Within HSE06 hybrid DFT, the Zr_Hf–Ti_Hf complex in m-hafnia (charge -2, spin 1, about C1 symmetry, nucleus: Ti with 7 O at 2.14 to 2.34 Å, part of the defect and with the most spin) (remark: not checked against measurements) is found to have a quadrupole coupling constant eQV_zz/h for titanium-47 of -20.7 MHz and an electric field gradient asymmetry parameter of 0.80. Within HSE06 hybrid DFT, the Ti_Hf–Al_Zr complex in ordered Hf0.5Zr0.5O2 (space group No. 7) (polar orthorhombic phase, Hf and Zr in alternate (001) planes, charge 0, spin 1/2, about C1 symmetry, nucleus: Ti with 7 O at 1.89 to 2.60 Å, part of the defect, 3.21 Å from the atom with the most spin) (remark: not checked against measurements; a lower, rearranged state exists) is found to have a quadrupole coupling constant eQV_zz/h for titanium-47 of 42.0 MHz and an electric field gradient asymmetry parameter of 0.77. An Os_Ti center in tetragonal STO (charge +1, spin 3/2, about C1 symmetry, nucleus: Ti with 6 O at 1.87 to 2.04 Å, 3.93 Å from the atom with the most spin, mean of 3 alike) was studied in HSE06 hybrid DFT (remark: not checked against measurements; some of the distortion may be the host's own), where its quadrupole coupling constant eQV_zz/h for titanium-47 equals 9.25 MHz and its electric field gradient asymmetry parameter equals 0.59. A Ni_Ti center in rutile titania (charge +1, spin 1/2, about C1 symmetry, nucleus: Ti with 6 O at 1.80 to 2.19 Å, 2.19 Å from the atom with the most spin) was studied in DD-PBE0 on HSE06 geometries (remark: not checked against measurements; this charge is never the stable one; the ground state is unsure), where its quadrupole coupling constant eQV_zz/h for titanium-47 equals 32.0 MHz. The Ti_Si–F_C complex in 4H-silicon carbide (4H polytype, charge 0, spin 1/2, on the hexagonal site of Si and the quasi-cubic site of C, about Cs symmetry, nucleus: Ti with 3 C at 1.99 to 2.08 Å and 1 F at 2.02 Å, part of the defect and with the most spin) was studied in DD-PBE0 on HSE06 geometries (remark: not checked against measurements), where its quadrupole coupling constant eQV_zz/h for titanium-47 equals 22.9 MHz. Within DD-PBE0 on HSE06 geometries, the Ti_Si–C_Si complex in β-silicon nitride (charge +1, spin 1/2, about C1 symmetry, nucleus: Ti with 4 N at 1.85 to 1.97 Å, part of the defect, 3.33 Å from the atom with the most spin) (remark: not checked against measurements) is found to have a quadrupole coupling constant eQV_zz/h for titanium-47 of 40.8 MHz. Within r2SCAN on HSE06 geometries, C on N's site next to Ti on Al's site in wurtzite AlN (space group P63mc) (charge -1, spin 1/2, about Cs symmetry, nucleus: Ti with 1 C at 1.93 Å and 3 N at 2.02 to 2.10 Å, part of the defect and with the most spin) (remark: not checked against measurements; the sign means little, as η is near 1) is found to have a quadrupole coupling constant eQV_zz/h for titanium-47 of -30.6 MHz.